Within DFT (r2SCAN), a (10-10)-oriented CVZr<sub>2</sub> surface (P6<sub>3</sub>/mmc) (11.1 Å thick) (remark: doubtful: the cell, or its vacuum, may be too small for this result) is found to have a surface energy γ of 1.49 J m⁻².